Task: estimate the LDA result for polar orthorhombic (Pca21) HfO2 with Si on 6.25% of the cation sites (stress-free, one quasi-random Hf30Si2O64 cell) (remark: not checked against measurements).
Answer: mean high-frequency relative permittivity 5.06

Q: What does r2SCAN+rVV10 give for monoclinic (P21/c) ZrO2 with Sc on 6.25% of the cation sites and V on 6.25% of the cation sites (stress-free, one quasi-random Zr28Sc2V2O64 cell) (remark: not checked against measurements)?
A: The mean high-frequency relative permittivity is 5.07.